Calculated properties

## gas-phase reaction CH3C(CH3)NCHCH2 → CH3C(CH3)N + CH2CH
PBE0-D3(BJ) results
remark: not checked against measurements
enthalpy of reaction at 298 K: 363.8 kJ mol⁻¹
ΔS at 298 K and 1 bar: 181 J/(mol K)

## amorphous oxide with a metal composition of In:Ga:Zn = 2:1:1, O atom (bonded to 2 In and 1 Zn; to 3 In and 1 Zn without the defect; 2.06 Å from the defect) at interstitial H (charge +1; as a hydroxyl; nearest metals Zn at 2.6 Å, In at 2.7 Å, In at 3.0 Å, In at 3.0 Å and In at 3.0 Å)
r2SCAN meta-GGA results
remark: not checked against measurements; a learned potential made the glass; includes a lasting rearrangement of the glass; without the cell's charged background, about 0.2 eV higher per unit of positive charge; with the core hole its sign may differ
O 1s BE shift (initial state only) vs. mean O BE of the defect-free film: -0.88 eV
initial-state chemical shift of the O 1s XPS binding energy from the same atom's defect-free value: -0.42 eV

## a single Re adatom on β-Si3N4(10-10) with 4.5 NH2 and 4.5 NH per nm², unreacted with the surface
rev-vdW-DF2 results
remark: the same calculation in r2SCAN+rVV10 missed its lab check
binding energy relative to the free atom (positive = bound): 0.58 eV

## bare (110) surface of rutile TiO<sub>2</sub>, ligand transfer O* + SiF4 → O-SiF3* + F*, which hands F to a top Ti atom (originally bonded to 5 O), 1.15 nm² slab cell
r2SCAN+rVV10 results
remark: not checked against measurements; sensitive to the slab's thickness
adsorption energy of the unreacted molecule (negative = exothermic): -0.71 eV
reaction energy with the separated reactants as the zero of energy: -1.62 eV

## amorphous Ga-Zn oxide (Ga:Zn = 5:1), O atom (neighbours Ga at 1.82 Å (which has 4 O), Ga at 1.84 Å (4 O), Zn at 1.99 Å (4 O)), defect-free, quenched sample 5, 1 eV broadening, energy scale calibrated to ZnO's measured peak
r2SCAN with half a core hole results
remark: such values missed their lab check; a learned potential made the glass
rising-edge energy at 0.25 Mb in the O K-edge absorption spectrum: 533.02 eV
intensity-weighted mean energy of the O K-edge absorption (528–548 eV): 539.32 eV
O K-edge XAS peak position (1st of 5 peaks): 537.0 eV
E<sub>peak</sub> (O K-edge XAS, 2nd of 5 peaks): 538.7 eV
O K-edge absorption peak energy (3rd of 5 peaks): 541.5 eV
O K-edge XANES peak energy (peak 4 of 5): 544.6 eV

## bilayer of a-Al<sub>2</sub>O<sub>3</sub> on top of a-InGaZnO<sub>4</sub>, O atom (bonded to 2 Ga at 1.78 to 1.95 Å and 1 Al at 1.94 Å; 3.9 Å from the defect's centre; 0.8 Å into the amorphous InGaZnO4 from the interface) at an O vacancy with added 2 H (charge +2; 1.7 Å into the amorphous InGaZnO4 from the interface) in a stack
HSE06 hybrid DFT results
remark: one small model of the interface
IAO partial charge on O in the ground state: -0.81 e

## a single Pd adatom at an A step (with a square microfacet) of Cu(111)
DFT (PBEsol) results
remark: the same calculation in r2SCAN+rVV10 missed its lab check on metal adatoms
adsorption energy at the base of the step, with respect to an isolated atom (negative means binding): -4.412 eV

## [Ce(CHO<sub>2</sub>)(H<sub>2</sub>O)<sub>7</sub>]²⁺ complex in water, dodecahedral, doublet, ligand bound by 1 carboxyl O; ligand, in any protonation state: formate
B3LYP-D4/C-PCM with 12 explicit outer waters results
avg. d(Ce–O_carboxyl): 2.512 Å
mean Ce–O(aqua) distance: 2.587 Å
number of hydrogen bonds donated to outer-sphere water molecules: 13
total number of HBs accepted from the outer solvating waters: 4

## gas-phase dissociation SbMe2(tBu) → SbMe(tBu) + CH3
CCSD(T)//ωB97X-D3(BJ) results
remark: not checked against measurements
D_0: 2.51 eV

## amorphous oxide with a metal composition of In:Ga:Zn = 1:1:4, O atom (neighbours Zn at 1.99 Å (which has 4 O), Zn at 2.07 Å (3 O), In at 2.11 Å (5 O), In at 2.22 Å (6 O); 3.22 Å from the defect) at an O vacancy (charge 0; the missing O was bonded to 4 Zn; nearest metals Zn at 1.6 Å, Zn at 1.7 Å, Zn at 1.8 Å, Zn at 1.8 Å and Ga at 3.5 Å)
r2SCAN meta-GGA results
remark: such values missed their lab check; a learned potential made the glass; the sign means little, as η is near 1
¹⁷O quadrupolar coupling constant C_Q: -1.59 MHz
EFG tensor asymmetry: 0.91

## α-cristobalite SiO2(101) with 4.9 single silanols per nm², band of the O-H stretch of OH bonded to Si (one mode per cell) at the reacting site before the step Hf-O-H* + HfCl4 → Hf-O-HfCl3* + HCl (earlier: HfCl4 binds at O-H and loses Cl as HCl, then H2O replaces the grafted group's Cl with OH, releasing HCl (three times)), 1.6 nm² cell
r2SCAN+rVV10 results
remark: such values missed their lab check in r2SCAN+rVV10
harmonic vibrational wavenumber ν̃: 3795 cm^-1
ν<sub>anh</sub> (Morse estimate): 3608 cm^-1
harmonic band position after H → D exchange: 2763 cm^-1

## reaction SiBr* + H* → HBr* + Si* on Si-terminated ZrSi2(021) (axes c < a < b)
harmonic transition-state theory on rev-vdW-DF2 results
remark: this method missed its lab check on barriers; only an estimate, as no saddle converged
log10 of the forward rate constant in s⁻¹ at 200 °C, per site at unit coverages: -4.9
log10 of the forward rate constant in s⁻¹ at 300 °C, per site at unit coverages: -1.8
log10 of the forward rate constant in s⁻¹ at 400 °C, per site at unit coverages: 0.4
log10 of the reverse rate constant in s⁻¹ at 300 °C, per site at unit coverages: 11.2

## outward diffusion of B at the N-terminated ε-TaN(10-11) surface, from the preferred subsurface site in the top 2.15 Å to the preferred adsorption site, at 1.2 B atoms per nm²
BEEF-vdW on rescaled rev-vdW-DF2 geometries results
remark: not checked against measurements; metastable, as a structure with a displaced host atom lies over 1 eV lower; a lower route may have been missed; the saddle leads to a state with a displaced host atom; not the effective barrier, as the route passes a lower minimum that would trap the atom
E<sub>TS</sub> − E<sub>IS</sub> without zero-point energy: 0.66 eV

## gas-phase reaction MoO<sub>2</sub>Cl<sub>2</sub> + CH<sub>3</sub>C(O)OH → MoO<sub>2</sub>(CH<sub>3</sub>C(O)O)Cl + HCl
transition-state theory with Eckart tunneling on CCSD(T)//ωB97X-D3(BJ) results
remark: the same calculation in ωB97M-V missed its lab check on rates; its basis overbinds saddles with such heavy atoms, so the barrier is probably too low
log₁₀[k<sub>∞</sub>(100 °C)/(cm³ molec⁻¹ s⁻¹)]: -17.9
log₁₀[k<sub>∞</sub>(200 °C)/(cm³ molec⁻¹ s⁻¹)]: -17.3
log₁₀[k<sub>∞</sub>(300 °C)/(cm³ molec⁻¹ s⁻¹)]: -16.8
log₁₀[k<sub>∞</sub>(400 °C)/(cm³ molec⁻¹ s⁻¹)]: -16.5

## c-Si, nearest-neighbor Pt<sub>Si</sub>–S<sub>Si</sub> pair, M<sub>tot</sub> = 1 μ_B at q = +1, M<sub>tot</sub> = 2 μ_B at q = 0
HSE06 hybrid DFT results
remark: the spin is unsure
ε(+/0) − E<sub>v</sub>: 0.69 eV
donor ionization energy (+/0): 0.45 eV

## a Si vacancy near the interface of SiO2 on 4H-SiC(1-100), 0.2 Å into the 4H-SiC from interface 2, at a site bonded to 3 C + 1 O
r2SCAN meta-GGA results
remark: one site in one model; the defect moves or rebonds away from this site; the same calculation in HSE06 missed its lab check
effective U for charge state +1: 0.65 eV

## near-interface O vacancy in the Al-doped HfO<sub>2</sub>/SiO<sub>2</sub>/Si(001) gate stack, 0.8 Å into the amorphous SiO2 from interface 2, the first interface of SiO2 with HfO2, total charge 0, reaction: Si-Si + H2 → Si-H + H-Si
RPBE + transition-state theory with a kT/h prefactor results
remark: one path at one site in one model; may include a change elsewhere in the stack; not checked against measurements
order of magnitude, log10(k/s⁻¹), of the forward rate with zero-point vibrational energy correction at 125 °C: -21.0
order of magnitude, log10(k/s⁻¹), of the forward rate with zero-point vibrational energy correction at 400 °C: -6.9
base-10 logarithm of the reverse rate constant (s⁻¹) including zero-point energy at 125 °C: -17.0
base-10 logarithm of the reverse rate constant (s⁻¹) including zero-point energy at 400 °C: -4.6

## Ti<sub>5</sub>Si<sub>3</sub> (P6<sub>3</sub>/mcm, #193), In dissolved, element-rich limits at μ<sub>i</sub> = μ<sub>i</sub>(pure element) or where a vacancy formation energy reaches zero, other compounds neglected
PBEsol on r2SCAN geometries results
remark: the same calculation in r2SCAN missed its lab check; this route is in doubt
equilibrium activation energy Q for diffusion via Ti vacancies in the Ti-rich limit, measured from its lowest-energy site: 7.08 eV
activation energy for Ti-vacancy-mediated diffusion at equilibrium under Si-rich conditions, referenced to the most stable site: 4.07 eV

## GeSe<sub>2</sub> glass, one HF molecule, at rest in the lowest-energy site of one cell, centered 3.03 Å from the nearest atom of the pristine glass, shortest contact H–Se 2.18 Å
r2SCAN+rVV10 results
remark: a learned potential made the glass
harmonic wavenumber ν̃ of the highest-frequency guest mode in a rigid glass matrix: 3170 cm^-1
2nd highest harmonic eigenfrequency of the guest with the glass immobilised: 730 cm^-1
3rd highest harmonic eigenfrequency of the guest with the glass immobilised: 620 cm^-1
harmonic wavenumber ν̃ of the 4th highest guest mode in a rigid glass matrix: 160 cm^-1
harmonic wavenumber ν̃ of the 5th highest guest mode in a rigid glass matrix: 100 cm^-1
harmonic wavenumber ν̃ of the 6th highest guest mode in a rigid glass matrix: 80 cm^-1

## SiO2 on Si(001), Si atom (bonded to 1 P at 2.29 Å and 3 Si at 2.33 to 2.36 Å; bonded to the added P; 2.5 Å into the Si from the interface) at a Si dangling bond (backed by two Si and one O) with P in place of the Si (charge 0; 1.1 Å into the Si from the interface) in a stack
HSE06 hybrid DFT results
remark: one small model of the interface
IAO partial charge on Si in the ground state: -0.03 e

## substitutional C on an O site with added H near the amorphous HfO<sub>2</sub>/amorphous InGaZnO<sub>4</sub> interface, distance from interface 1 into the amorphous InGaZnO<sub>4</sub>: 3.1 Å
TASK results
remark: one site in one model; a metastable level in HSE06; the glass itself may hold the carrier; its depth differs with its charge; the same calculation in HSE06 missed its lab check
E<sub>t</sub> − E<sub>v</sub> (+1/0), a-InGaZnO<sub>4</sub>: 2.40 eV

## single-layer SnSe<sub>2</sub> stacked on polar single-layer CuBiP<sub>2</sub>Se<sub>6</sub>, √3×√3/1×1 supercell, twist angle 30°, polar layer strained to match, its polarization pointing away from SnSe<sub>2</sub>, which is on its Cu-free side
r2SCAN+rVV10 results
remark: not checked against measurements
interlayer binding energy E<sub>b</sub>: 15.84 meV/Å²
interlayer distance between facing atomic planes: 3.190 Å
electrostatic potential step ΔV (upper minus lower vacuum): -0.392 V
electron transfer to SnSe<sub>2</sub> from the polar layer: 3.74 ×10¹² cm⁻²

## AlTe monolayer of the GaSe structure type on a polar single-layer α-In<sub>2</sub>Se<sub>3</sub> substrate, 1×1 on 1×1 cells, the polar layer strained to fit, as the polar layer's dipole switches from away from GaSe-type AlTe to toward it
optB86b-vdW results
remark: not checked against measurements; sensitive to the choice of valence shells
change in areal energy density: 1.72 meV/Å²

## h-BN, nearest-neighbor Be<sub>B</sub>–C<sub>N</sub> pair, at the measured lattice, charge +1, spin 1/2, about Cs symmetry, nucleus: N with 2 B at 1.46 Å and 1 Be at 1.67 Å, with the most spin, mean of 2 alike
r2SCAN on HSE06 geometries results
remark: in a test radical the isotropic part was over 25% off the all-electron value
a<sub>iso</sub>(¹⁴N): 37.4 MHz
dipolar hyperfine coupling T of ¹⁴N (A∥ = A<sub>iso</sub> + 2T): 21.8 MHz

## MoC (P-6m2, #187), Na diffusion via vacancies, occupying the Mo lattice site, associated with a missing Mo atom
RPBE on r2SCAN geometries results
remark: the same calculation in r2SCAN missed its lab check
activation energy for diffusion with a frozen-in vacancy concentration: 2.31 eV

## O_i in a-In-Zn-O (In:Zn = 1:1), mean across sites
HSE06 (relaxed in HSE06) results
remark: a learned potential made the glass; not checked against measurements, and a related check on crystals missed; the RPA puts such levels lower in energy
E<sub>c</sub> − ε(0/2-): 0.61 eV

## 2H-MoTe2 (P63/mmc) with Ta on 2% of the Mo sites (2.6×10²⁰ cm⁻³), bulk layered crystal, periodic array of neutral dopants, at the undoped r2SCAN+rVV10 lattice, no spin-orbit coupling
LAK on r2SCAN+rVV10 geometries results
remark: not checked against measurements
impurity scattering potential for holes (rms matrix element times cell volume) at q = 1.08 Å⁻¹ and 0.10 eV from the valence band edge: 31 eV Å³

## zinc-blende GaAs (F-43m, #216), nearest-neighbor O<sub>As</sub>–V<sub>As</sub> pair, total magnetization (μB): 1 for q = -1, 0 for q = -2, metastable minimum for q = -1
r2SCAN meta-GGA results
remark: one charge is never the lowest (negative U); the same atoms are lower as another defect; one vibration describes it poorly; such values missed their lab check
S<sub>HR</sub> in charge state -1, from the geometry of charge state -2: 40
effective mode energy in charge state -1, one-dimensional -1/-2 configuration coordinate: 7 meV
S<sub>HR</sub> in charge state -2, from the geometry of charge state -1: 37
effective mode energy in charge state -2, one-dimensional -1/-2 configuration coordinate: 13 meV
PL band width W(0 K) for hole capture by the -2 state: 0.11 eV

## reaction AlCpI2* → AlI2* + (Cp)* on Al/Ir-terminated IrAl(110)
rev-vdW-DF2 results
remark: this method missed its lab check; an adsorbate's ring lies on the surface, and has nearly left its metal; further bonds break past the saddle
activation energy from the adsorbed reactant: 0.71 eV

## the reaction MoO2Br2* → MoOBr2* + O* on Mo(110) precovered with 10.7 NH per nm², 1.12 nm² cell
optB88-vdW//rev-vdW-DF2 results
remark: the same calculation in rev-vdW-DF2 missed its lab check on clean surfaces' barriers; the layer rearranges into a higher form than its reference, and a lower one may exist; the barrier may be far too high, as the path may not begin at the reactant's lowest pose
activation energy from the adsorbed reactant: 1.22 eV

## Ru substituted for W at the coincidence interface of tetragonal WSi<sub>2</sub>(110) and the Si-terminated 3C-SiC(111) surface, A = 0.71 nm² per solute, coincidence lattice of 4:9 surface meshes, azimuthal rotation 0.2°, SiC strained by -1.7% and -2.5%
DFT (PBEsol) results
remark: the same calculation in r2SCAN missed its lab check; an idealized interface, with no sites tried inside the SiC
Rice-Wang change in work of separation per solute atom, solute on the WSi<sub>2</sub> fracture surface (negative if embrittling): -0.11 eV

## reaction Cu(hfac)2* → Cu(hfac)* + hfac* on Al-terminated θ-CuAl2(001) precovered with 10.9 H per nm², 1.83 nm² cell, hfac: hexafluoroacetylacetonate
harmonic transition-state theory on r2SCAN+rVV10//rev-vdW-DF2 results
remark: the same calculation in rev-vdW-DF2 missed its lab check on clean surfaces' barriers; the saddle has no imaginary mode on a rigid slab; the surface itself rearranges; the layer rearranges into a higher form than its reference, and a lower one may exist; may be too fast, as any rise to the separated fragments isn't counted
log10 of the reactive sticking probability at 300 °C, assuming no blocking by the layer: 0.0